{"compound": "BiCmCl6", "space_group": "P-3", "method": "r²SCAN+D4", "remark": "the magnetic order is undecided", "largest atomic moment [μB]": 6.77, "magnetisation [T]": 0.41, "lead of parallel spins over the best other order [meV per magnetic atom]": 0.0}
{"compound": "NaMnF3 (sodium manganese trifluoride)", "space_group": "P1", "method": "r²SCAN", "largest atomic moment [μB]": 4.20, "magnetisation [T]": 0.59, "lead of parallel spins over the best other order [meV per magnetic atom]": -11}
{"compound": "Te4V3", "space_group": "C2/m", "method": "PBE", "largest atomic moment [μB]": 1.95, "magnetisation [T]": 0.00, "size of the spin polarisation at Fermi level [%]": 0.0, "lead of parallel spins over the best other order [meV per magnetic atom]": -29}
{"compound": "GdPd3As2", "space_group": "C2/m", "method": "r²SCAN", "remark": "the magnetic order is undecided", "largest atomic moment [μB]": 7.07, "magnetisation [T]": 0.00, "size of the spin polarisation at Fermi level [%]": 0.0, "lead of parallel spins over the best other order [meV per magnetic atom]": -2}
{"compound": "Cu3O4Rb2", "space_group": "R-3m", "method": "r²SCAN+rVV10", "remark": "the magnetic order is undecided", "largest atomic moment [μB]": 0.57, "magnetisation [T]": 0.24, "lead of parallel spins over the best other order [meV per magnetic atom]": 0.0}
{"compound": "CrVO4 (chromium vanadate)", "space_group": "Cc", "method": "r²SCAN+U", "largest atomic moment [μB]": 2.34, "magnetisation [T]": 0.58, "lead of parallel spins over the best other order [meV per magnetic atom]": 8.2, "lab value": "CrVO4 (Cmcm): ordered moment 2.1 μB (for Cr, 4.2 K)"}
{"compound": "F6MnSn", "space_group": "Fm-3m", "method": "r²SCAN", "largest atomic moment [μB]": 4.22, "magnetisation [T]": 0.00, "lead of parallel spins over the best other order [meV per magnetic atom]": -12.7}
{"compound": "CsFeMnTe3", "space_group": "C222_1", "method": "r²SCAN+rVV10", "largest atomic moment [μB]": 3.96, "magnetisation [T]": 0.00, "lead of parallel spins over the best other order [meV per magnetic atom]": -364}